DFT results

Ge3Si4 (C2/m), in the unit cell of Pt3Si4 by r²SCAN => D(E) averaged from about 0.2 eV below to about 0.2 eV above EF 0.367 states/eV per atom